[r²SCAN ΔSCF on r²SCAN+rVV10 geometries] surface-hydroxylated (0001) α-Al2O3 (areal density of bridging OH = 15.3 nm⁻²), Sb atom (in C4H10O2Sb; bonded to 2 O, and to O of the surface) of the adsorbed product of the step O-H* + Sb(OEt)3 → O-Sb(OEt)2* + EtOH, adsorbed at a surface density of 0.73 × 10¹⁴ per cm² (remark: not checked against measurements; the product may have lower forms; less sure, as electrons probably drifted into a level that the hole pulls down): core-level Sb 3d5/2 binding-energy shift (relative to Sb bonded to 3 O in gaseous Sb(OEt)3) = -1.62 eV, final-state (screening) part of the Sb 3d5/2 shift (relative to Sb bonded to 3 O in gaseous Sb(OEt)3) = -0.92 eV